Within scalar-relativistic MP2, an isolated Be⁰–B⁰ atom pair (lowest electronic state found, head-on collision, vs. center-of-mass energy) (remark: not checked against measurements) is found to have a distance of closest approach (at 1 eV) of 1.357 Å, a distance of closest approach (at 3 eV) of 1.236 Å, a distance of closest approach (at 10 eV) of 1.017 Å, a distance of closest approach (at 30 eV) of 0.720 Å, a distance of closest approach (at 100 eV) of 0.4474 Å and a distance of closest approach (at 300 eV) of 0.2819 Å.